Co(331) surface [No. 225] / r²SCAN / E_vac − EF 4.62 eV; vs measured: Co (fcc, Fm-3m): work function = 5 eV
Nb10C7 [No. 12] / r²SCAN / magnetic moment 0.00 μ_B/atom
film of ZnSnP2(110) (I-42d) on Si(100) (Fd-3m), coincidence cell 4 / r2SCAN+rVV10 / work of separation (WoS) 1.70 J/m^2 / smallest cross-interface atomic separation 2.24 Å / interface dipole 0.113 eV
monolayer PtTe2 on VTe2 / r2SCAN+rVV10 / rigid work of separation 0.299 J/m^2 / interfacial spacing 3.54 Å / contact work function 4.83 eV / ΔE_vac on adding the sheet -0.242 eV
I41/a CaWO4(001) on Fd-3m C(100) / r2SCAN+rVV10 with HSE06 band edges / valence band offset (CaWO4 relative to C) -3.57 eV / conduction band offset (CaWO4 relative to C) -3.29 eV
CaO(100) (Fm-3m)/Ca4P2O(001) (I4/mmm) heterostructure / r2SCAN+rVV10 with HSE06 band edges / valence band offset (CaO relative to Ca4P2O) -2.14 eV / conduction band offset (CaO relative to Ca4P2O) 1.13 eV
YOI on ZrNI / r2SCAN+rVV10 / interlayer binding energy 12.4 meV/Å² / interlayer spacing 3.86 Å / interface dipole -0.0263 eV
Im-3m Fe(110) on F-43m GaAs(110) / r2SCAN+rVV10 (remark: this method failed a lab check: work of separation) / work of separation (WoS) 2.60 J/m^2
ZrBa6S8 [No. 225] / r²SCAN / bulk modulus K 43 GPa
NbRh electrode on a-ZrO2 / r²SCAN (remark: a learned potential made the glass; this method failed a lab check: effective work function on HfO₂) / Φm,eff 4.08 eV
La2O3(110) (Ia-3)/SrSe(100) (Fm-3m) heterostructure / r2SCAN+rVV10 with HSE06 band edges / valence band offset (La2O3 relative to SrSe) -1.46 eV / conduction band offset (La2O3 relative to SrSe) 0.512 eV
P63/mmc BN(0001) on P63/mmc BaAgSb(0001) / r2SCAN+rVV10 / work of separation (WoS) 0.343 J/m^2 / smallest cross-interface atomic separation 3.11 Å / interface dipole 0.111 eV